Computed values

formula & functional & ideal work of separation [J m⁻²] & shortest interfacial contact distance [Å] & interface dipole potential step ΔV [eV] \\
\hline
tetragonal BaO$_2$(001) on top of cubic BaSnO$_3$(100) & r²SCAN+rVV10 & 0.72 & 2.50 & -0.77 \\